First-principles data

## monoclinic Ru4Bi7Pb in Cm, #8
HISS results
theoretical bandgap: 0.00 eV

## monoclinic Sr4Ir2CoPt in Pm, #6
vdW-DF2 results
net magnetization: 0.20 μB/atom

## Nb5Si3 in Fmmm, Pb substituting for Nb (4-fold site), 1 in 20
HSE06 results
N(E) within ~0.4 eV of EF: 0.350 states/eV per atom

## orthorhombic Ga3NAsSb in Imm2, #44, (100)-oriented surface, 3.7-Å-thick slab
r²SCAN+SOC results
remark: doubtful: it includes the strain energy of another functional's geometry
surface formation energy: 0.39 J/m2

## Ga5AlPSb5 in P1, Sn substituting for Sb (site 5 of 5), 1 in 10
optB86b-vdW results
remark: doubtful: it includes the strain energy of another functional's geometry
energy of substitution: 0.74 eV

## orthorhombic CaYIr2Ga in Imm2, #44
r²SCAN results
N(E) within ~0.2 eV of EF: 0.519 states/eV per atom

## hexagonal WCo5 in P-62m, #189, (10-10)-oriented surface, 3.8-Å-thick slab
MACE-MPA-0 (machine-learned potential) results
surface formation energy: 2.82 J/m2

## trigonal InGaP2 in P3m1, #156, neutral P-site vacancy (next to 3 Ga and 1 In), 36-atom supercell
GGA-PBEsol results
theoretical E_LUMO − E_HOMO: 0.000 eV

## YFe6Si6 in P6/mmm, (10-11) surface, 7.4 Å film
r²SCAN results
mean NN distance: 2.438 Å
distance between the top and bottom atomic planes of the slab: 6.402 Å
separation of the closest pair of atoms: 2.365 Å

## tetragonal KBH4, (001)-oriented surface, 9.8-Å-thick slab
HSE06 results
surface formation energy: 0.11 J/m2

## orthorhombic InGaAs2 in Cmmm, #65
HSE06 results
ρ_calc: 5.129 g cm⁻³
mean NN distance: 2.512 Å
unit cell dimension a: 9.993 Å
b: 10.41 Å
c-axis lattice parameter: 4.161 Å
mean nearest-neighbour (NN) distance of indium for a coordination number of 4: 2.636 Å

## Nb2AsP in C2, Bi substituting for P (site 2 of 2), 1 in 9
r²SCAN+SOC results
energy of substitution: 3.62 eV

## triclinic BaZn2B2O6 in P-1, #2, Ag at the Zn position, on 1 of 6 sublattice sites
HSE06 results
theoretical widest band gap in the vicinity of the Fermi level: 3.015 eV
theoretical E_LUMO − E_HOMO: 1.632 eV
total magnetic moment per cell: 1 μ_B
max. atomic spin moment ms: 0.441 μ_B

## orthorhombic MoO3, Au at the Mo position, 25% Au substitution
rev-vdW-DF2 results
theoretical E_LUMO − E_HOMO: 0.000 eV

## tetragonal Ca4GeTe5 in I4, #79
GGA-PBEsol results
ΔEf: -1.31 eV/atom

## triclinic TiHf2NbTe8 in P1, #1, P at the Te position (site 8 of 8), on 1 of 16 sublattice sites
LDA results
N(E) within ~0.4 eV of EF: 0.442 states/eV per atom

## rhombohedral AgInSe2 in R-3m, #166, Bi at the Se position, 7.14% Bi substitution
optB88-vdW results
N(E) within ~0.4 eV of EF: 0.350 states/eV per atom

## ZnOsF6 in R-3, Bi substituting for Os, 1 in 4
r²SCAN+D3(BJ)-ATM results
N(E) within ~0.4 eV of EF: 0.153 states/eV per atom
electron spin polarization in an energy window around EF: -99.97 %
total magnetic moment per cell: 7 μ_B
max. atomic spin moment ms: 1.355 μ_B

## monoclinic Fe5Co3Pt8 in Pm, #6, neutral Co antisite on the Fe site (site 4 of 5), supercell size: 32 atoms, reference: pure elements
MACE-MPA-0 (machine-learned potential) results
energy of formation: 0.32 eV

## monoclinic W3MoC2 in P2/m, #10, neutral W-site vacancy (site 1 of 3), 36-atom supercell
GGA-PBEsol results
N(E) within ~0.4 eV of EF: 0.493 states/eV per atom

## Cr2Ag2SbS6 in C2/m, (010) surface, 16.1 Å film
r²SCAN results
surface formation energy: 0.55 J/m2

## tetragonal Cd2SeTe in P4/nmm, #129, (100)-oriented surface, 4.2-Å-thick slab
LDA results
remark: doubtful: it includes the strain energy of another functional's geometry
surface formation energy: 0.50 J/m2

## CaIrIn4 in Pmma
r²SCAN results
N(E) within ~0.4 eV of EF: 0.248 states/eV per atom

## cubic Fr2NiCl6 in Fm-3m, #225, (110)-oriented surface, 14.5-Å-thick slab
HISS+SOC results
remark: doubtful: it includes the strain energy of another functional's geometry
surface formation energy: 0.10 J/m2